Pt3Sc5 in P63/mcm by r²SCAN => calculated energy gap 0.00 eV
monoclinic strontium metaniobate by r²SCAN => valence-band hole effective mass at an angle of 7° to the reciprocal axis a* 4.5 mₑ, hole effective mass at 7° from the c axis 10 mₑ, hole effective mass along b 16 mₑ